Hg2BaAs2 (I4/mmm) / DFT (PBEsol) / unit-cell edge length a 4.541 Å / unit-cell parameter c 12.34 Å / ρ 8.983 g/cm³ / mean NN distance 2.901 Å / shortest center-to-vertex distance in the Hg coordination polyhedron 2.875 Å / largest Hg–ligand distance in the first coordination shell 3.211 Å